Calculated properties

1. Si3GeN4SeO (P1), +1.5% biaxial strain in the (100) plane: PBE+D3(BJ) effective mass of electrons 0.46 m₀
2. SrPbTi2O6 (P4/mmm), +0.75% biaxial strain in the (001) plane: mBJ (remark: doubtful) effective mass of electrons 0.84 m₀
3. ZnSe2O5 (C2/c), on the lattice of CdSe2O5: GGA-PBEsol effective mass of electrons 0.89 m₀
4. CdAlS2Cl (P2/m): r2SCAN meta-GGA effective mass of electrons 0.30 m₀
5. Ba2ZrTiO6 (P4/mmm): GGA-PBE effective mass of electrons 0.64 m₀
6. Sb6SSe4Te4, atomically thin sheet: DFT-LDA effective mass of electrons 0.10 m₀
7. SnPtS4 (P3m1), +1.6% biaxial strain in the (0001) plane: WC effective mass of electrons 0.54 m₀
8. Pb2ZrHfO6 (Amm2): r2SCAN meta-GGA effective mass of electrons 0.33 m₀
9. NaLaTi2O6 (P4/mmm), +3.38% shear strain between [110] and [001]: GGA-PBEsol (remark: doubtful) effective mass of electrons 0.60 m₀
10. Zn4HfSiO8 (I-4): GGA-PBE effective mass of electrons 0.34 m₀
11. Os4GeSi3 (R3), +3% biaxial strain in the (11-20) plane: GGA-PBEsol (remark: doubtful: the gap is so narrow that the bands may be inverted) effective mass of electrons 1.25 m₀
12. TeSe2 (P43212), +1% biaxial strain in the (110) plane: GGA-PBEsol (remark: doubtful) effective mass of electrons 0.24 m₀